* hydroxylated monoclinic HfO<sub>2</sub>(-111) surface (2.3 terminal OH/nm², 2.3 bridging OH/nm²), C atom (bonded to 2 O, and to O and Hf of the surface) of intact adsorbed CO2, θ = 0.76 nm⁻²: r²SCAN ΔSCF on r²SCAN+rVV10 geometries (remark: its lab check passed, but had no case like this; at best metastable, as a reacted form is lower; less sure, as electrons probably drifted into a level that the hole pulls down) binding energy E<sub>b</sub> of the carbon 1s level with respect to the vacuum level of the surface without adsorbates (calibrated to one measured line) 294.80 eV
* wurtzite Al<sub>0.67</sub>Sc<sub>0.33</sub>N with 16.7% Gd on the cation sublattice, zero stress, single Al<sub>24</sub>Sc<sub>16</sub>Gd<sub>8</sub>N<sub>48</sub> SQS, lowest-energy unconstrained switching path found, 48 f.u. reversed: r²SCAN+rVV10 (remark: 4f levels left out) V/N<sub>cation</sub> at the transition state 25.58 Å³, (c/a)_TS 1.466, calculated E<sub>gap</sub> (at the transition state) 2.34 eV